Simulation summary

Task: estimate the r2SCAN result for Y3Pd2Ga3Ge [P-62m].
Answer: bulk modulus 93 GPa

Q: What does r2SCAN give for BaB2C2 [P4/mbm]?
A: The bulk modulus is 127 GPa.

Q: What does r2SCAN give for Lu3AlO6 [R-3]?
A: The bulk modulus is 177 GPa.

Task: estimate the r2SCAN result for Zr4FeCo3 [I4/mmm].
Answer: bulk modulus 131 GPa

Q: What does r2SCAN give for zinc cyanamide [R-3m]?
A: The bulk modulus is 124 GPa.

Task: estimate the r2SCAN result for ZrNiZn [P-62m].
Answer: bulk modulus 144 GPa

Q: What does r2SCAN+rVV10 give for Ba2Rh2GeSi [P4mm]?
A: The bulk modulus is 34 GPa.

Q: What does r2SCAN give for PdV3O9 [C2/c]?
A: The bulk modulus is 35 GPa.